Calculated properties

- monoclinic Ba2SrIrO6 (C2/m): DFT (PBEsol) total magnetic moment per atom 0.29 Bohr magnetons per atom